LDA run on Si/Ce co-doped tetragonal HfO2 (P42/nmc) with 3.12% Si and 3.12% Ce on the cation sites, cell and ions relaxed to zero stress, single Hf30SiCeO64 SQS cell (remark: the same calculation in r2SCAN+rVV10 missed its lab check; the tetragonal cell is distorted, and is tetragonal only on average) finished: energy difference from the polar Pca2_1 phase, E − E(Pca2_1) = 6.5 meV per formula unit
HSE06 run on gallium on the silicon site near the interface of SiO2 on polar-face Al0.25Ga0.75N, 1.8 Å on the a-SiO2 side of interface 1, Al0.25Ga0.75N(0001) metal face, site bonded to 4 O atoms (remark: one site in one model; this method missed its lab check) finished: A_iso(17O) of the atom with the highest spin population, q = 0 = -45.0 MHz
r²SCAN run on cubic trinickel silicide [Pm-3m, #221], solute Re atoms, chemical-potential range limited by precipitation of the pure elements or by vacancies forming spontaneously, without other compounds as competing phases (remark: this method missed its lab check) finished: Ni-rich equilibrium activation enthalpy of diffusion via V_Ni, with its most stable site as the zero of energy = 3.56 eV, Si-rich equilibrium activation enthalpy of diffusion via V_Ni, with its most stable site as the zero of energy = 2.00 eV
rev-vdW-DF2 run on the reaction HfHCpCl2* → HfCpCl2* + H* on Hf/N-terminated HfN(100) (remark: this method missed its lab check) finished: transition-state energy relative to the adsorbed reactant = 1.03 eV
r²SCAN run on amorphous In-Zn oxide (In:Zn = 2:1), O atom (bonded to 3 In and 1 Zn at 2.08 to 2.36 Å), defect-free, quenched sample 5 (remark: such values missed their lab check; a learned potential made the glass) finished: ¹⁷O QCC (C_Q) = 3.17 MHz, EFG tensor asymmetry = 0.85
r²SCAN run on orthorhombic rhodium silicide [Pnma, #62], manganese at the rhodium position (remark: not checked against measurements) finished: dissolution energy of Mn with elemental bulk Mn and Rh as reference states = 1.14 eV
harmonic transition-state theory on r²SCAN+rVV10//rev-vdW-DF2 run on the reaction Si2Cl6* → SiCl2SiCl3* + Cl* on Ni/Si-terminated NiSi(111) precovered with 1.9 (EtCp) per nm², 1.54 nm² cell (remark: the same calculation in rev-vdW-DF2 missed its lab check on clean surfaces' barriers; the barrier may be too low, as DFT didn't follow the whole path; may be too fast, as any rise to the separated fragments isn't counted) finished: 200 °C forward rate constant, log10(k/s⁻¹) = 5.2, 300 °C forward rate constant, log10(k/s⁻¹) = 6.6, 400 °C forward rate constant, log10(k/s⁻¹) = 7.6, log10 of the reactive sticking coefficient at 300 °C, neglecting site blocking by the layer = -5.3
ωB97M-V//ωB97X-D3(BJ) run on gaseous NbF4(PMe3), name: tetrafluoro(trimethylphosphine)niobium (remark: not checked against measurements) finished: adiabatic electron affinity (AEA) = 0.95 eV